At the r²SCAN on HSE06 geometries level, a N vacancy next to a Si vacancy in beta-Si₃N₄ (charge +1, spin 1, on the N site with 3 Si at a mean 1.73 Å, about C1 symmetry, nucleus: N with 3 Si at 1.73 to 1.75 Å, 2.61 Å from the atom with the most spin) (remark: in a test radical the isotropic part was over 25% off the all-electron value) shows an isotropic ¹⁴N hyperfine coupling a of 6.17 MHz and an axial ¹⁴N hyperfine coupling b (A∥ = a + 2b) of 2.82 MHz.